With DFT-r2SCAN, we obtain for tetragonal Hf5Co4Pt in P4/mmm a volume of 16.4 Å³/atom. Calculations on Sr2AgSn8 in P4/mmm with DFT-r2SCAN yield a nearest neighbours (Ag–Sn) of 2.93 Å, a nearest neighbours (Sn–Sn) of 3.11 Å and a nearest neighbours (Sr–Sn) of 3.41 Å. With r2SCAN+rVV10, we obtain for triclinic C13H14BClN4O4 in P-1 an electron mass (at 14° from b) of 3.5 m_e, an electron mass (at 22° from the normal to the bc plane) of 6.0 m_e and an electron mass (at 3° from the normal to the ab plane) of 38 m_e. Calculations on Hg2PaBr4 in C2/m with r2SCAN+rVV10 yield a theoretical band gap of 0.71 eV. With DFT-r2SCAN, we obtain for tetragonal In5Se in P4/mmm a shear modulus of 10.0 GPa, a Young's modulus of 27.3 GPa, a Poisson ratio of 0.36, a density of 6.89 g/cm³, a hydrostatic bulk modulus of 33.3 GPa and a universal anisotropy index of 1.9. With DFT-r2SCAN, we obtain for Chevrel-phase BiMo6Se8 a mean Bader basin volume (Bi) of 25.0 Å³, a mean Bader basin volume (Mo) of 14.2 Å³ and a mean Bader basin volume (Se) of 25.9 Å³. Calculations on Y2Cu3Al in P63/mmc with DFT-r2SCAN yield a resistivity times mean free path along worst axis of 15.9 ×10⁻¹⁶ Ω m². With r2SCAN+rVV10, we obtain for orthorhombic RbHgSnTe3 in Cmcm an electrons per atom (filled shells, Sn 5p) of 2.1, an electrons per atom (filled shells, Te 5s) of 1.8, a band centre from the Fermi level (filled shells, Te 5s) of -10.79 eV, an electrons per atom (filled shells, Te 5p) of 4.6 and a band centre from the Fermi level (filled shells, Te 5p) of -2.02 eV. Calculations on Y7Ta3O18 in P-1 with DFT-r2SCAN yield an elastic constant (C44) of 99.5 GPa, an elastic constant (C55) of 95.0 GPa, an elastic constant (C66) of 85.8 GPa, an elastic constant (C14) of -2.3 GPa, an elastic constant (C15) of -3.7 GPa and an elastic constant (C16) of 28.4 GPa. Calculations on tetragonal PuTe2 in P4/nmm with r2SCAN+rVV10 yield a magnetisation of 0.67 T and a spin polarisation at Fermi level of 86 %. Calculations on tetragonal Sr8As5Cl in I-4 with r2SCAN+rVV10 shifted to the HSE06 gap yield a theoretical onset above band gap of 0.17 eV, an onset of direct absorption at 10 per μm of 2.43 eV, a direct absorption at 589 nm of 2.2 per μm and an efficiency of an ideal solar cell 0.5 μm thick by direct absorption of 21.8 %. With DFT-r2SCAN, we obtain for Y3Zr4 in P63/m an elastic constant (C11) of 103 GPa, an elastic constant (C12) of 43.9 GPa, an elastic constant (C13) of 41.5 GPa, an elastic constant (C33) of 121 GPa and an elastic constant (C44) of 32.5 GPa. With DFT-r2SCAN, we obtain for cubic TiIrCuGa in F-43m an interband ε2 (0.5 eV) of 25, an interband ε2 (0.75 eV) of 11, an interband ε2 (1 eV) of 8.8, an interband ε2 (1.25 eV) of 6.8, an interband ε2 (1.5 eV) of 12 and an interband ε2 (2 eV) of 26. With DFT-r2SCAN, we obtain for rhombohedral La2MgPt6B in R-3m a permittivity at 633 nm (ε1) of 5.9 and a permittivity at 633 nm (ε2) of 21. Calculations on monoclinic BeCl2·4H2O in P21/c with r2SCAN+rVV10 yield a hole mass (along c) of 3.8 m_e and a hole mass (along b) of 15 m_e. With DFT-r2SCAN, we obtain for hexagonal HoMn6Ge6 in P6/mmm a field gradient Vzz (Mn) of -4.27 ×10²¹ V/m², a field gradient's asymmetry (Mn) of 0.72, a quadrupole coupling size (Mn) of 34.1 MHz and a highest NQR line (Mn) of 9.44 MHz. With DFT-r2SCAN, we obtain for cubic Ca6In2ON in Fm-3m a reflectance (450 nm) of 24 %, a reflectance (550 nm) of 23 %, a reflectance (633 nm) of 19 % and a reflectance (650 nm) of 17 %. With DFT-r2SCAN, we obtain for monoclinic Zr3Pd2Pt in P21/m an electrons per atom (filled shells, Zr 4d) of 2.9, a band centre from the Fermi level (filled shells, Zr 4d) of -2.47 eV, an electrons per atom (filled shells, Pd 4d) of 9.1, a band centre from the Fermi level (filled shells, Pd 4d) of -4.00 eV, an electrons per atom (filled shells, Pt 5d) of 8.8 and a band centre from the Fermi level (filled shells, Pt 5d) of -4.22 eV. Calculations on tetragonal ordered BaIn2Ga0.5Al1.5 in P-4m2 with DFT-r2SCAN yield a plasma frequency of 3.43 eV, a rms Fermi velocity of 7.43 ×10⁵ m/s, a resistivity times mean free path of 33.6 ×10⁻¹⁶ Ω m², a lowest plasma frequency of 1.91 eV, a highest plasma frequency of 3.98 eV and a resistivity times mean free path along best axis of 25.6 ×10⁻¹⁶ Ω m². With DFT-r2SCAN, we obtain for orthorhombic ordered CaIrGa0.5Al0.5 in Ibam a volume of 20.3 Å³/atom. With r2SCAN+rVV10, we obtain for C10H8O3 in P-1 a bulk over shear modulus of 2.55, a longitudinal sound speed of 3.73 km/s, a transverse sound speed of 1.89 km/s, a mean sound speed of 2.12 km/s, a Debye temperature of 304 K and a minimum lattice thermal conductivity of 0.97 W/(m K). With r2SCAN+rVV10 shifted to the HSE06 gap, we obtain for Cs3Dy2YTe6 in C2/m a refractive index at 589 nm (perpendicular to the ab plane) of 2.61, a refractive index at 589 nm (along a) of 2.81 and a refractive index at 589 nm (along b) of 2.81. With DFT-r2SCAN, we obtain for ZrCu2 in I4/mmm a unscreened plasma energy of free electrons of 2.68 eV, a least unscreened plasma energy over polarisations of 1.78 eV, a lowest plasmon of 13.34 eV, a plasmonic quality −ε1/ε2 at 633 nm of 0.07, a sunlight absorbed by an opaque piece of 45 % and a daylight through a 10 nm film of 22 %. Calculations on orthorhombic Ca2Rh3Al9 in Cmcm with DFT-r2SCAN yield a colour CIELAB (L*) of 71, a colour CIELAB (a*) of -1, a colour CIELAB (b*) of -8 and a colour CIELAB (C*) of 8. Calculations on PbSnPoSe in R3m with r2SCAN+rVV10 yield a distance to the next valence band of 1.45 eV. Calculations on orthorhombic W3B2 in Immm with DFT-r2SCAN yield a reflectance (450 nm) of 51 %, a reflectance (550 nm) of 56 %, a reflectance (633 nm) of 60 % and a reflectance (650 nm) of 61 %. With DFT-r2SCAN, we obtain for orthorhombic Ta6MoMn5 in Cmmm a permittivity at 633 nm (ε1) of 19 and a permittivity at 633 nm (ε2) of 35. With DFT-r2SCAN, we obtain for CsCl-type GdCu a reflectance (450 nm) of 39 %, a reflectance (550 nm) of 40 %, a reflectance (633 nm) of 52 % and a reflectance (650 nm) of 55 %. With DFT-r2SCAN, we obtain for tetragonal ZnAlSn in P4/nmm a reflectance (450 nm) of 87 %, a reflectance (550 nm) of 87 %, a reflectance (633 nm) of 86 % and a reflectance (650 nm) of 86 %. Calculations on CaAg2TeS4 in Imma with DFT-HSE06 yield a theoretical least direct gap of 0.46 eV, a theoretical band gap with spin-orbit coupling of 0.26 eV and a theoretical least direct gap with spin-orbit coupling of 0.48 eV. With DFT-r2SCAN, we obtain for rhombohedral Yb6IrO12 in R-3 a volume of 12.8 Å³/atom. With r2SCAN+rVV10, we obtain for tetragonal Ba5OSe4 in I4 an electron density of states mass of 0.76 m_e, an effective density of conduction states at 300 K of 1.7e+19 per cm³, a distance to the next conduction band of 0.35 eV, a hole mass of 0.97 m_e, a hole density of states mass of 2.5 m_e and an effective density of valence states at 300 K of 9.9e+19 per cm³.